Compound  Space group  Method  L*  CIELAB a* (+ red, − green)  CIELAB yellow-blue coordinate b*  CIELAB chroma C*
AuSn4Te2Se  P2/m  r2SCAN+rVV10  86  -1  0.00  1
Ti8Al4C3O  P-3m1  r²SCAN  74  0.00  2  2
CaNi2Al5  #71  r²SCAN  77  -2  0.00  2
CuSbTe3  #11  r2SCAN+rVV10  78  -3  1  3
BaCaLa2Rh  #123  r²SCAN  77  -1  3  4
Ru3AlGe2  #123  r²SCAN  71  -3  -6  7
ordered YGe0.5Si0.5  #11  r²SCAN  70  2  -5  5
La2Pd4AuSi3  #115  r²SCAN  75  4  0.00  4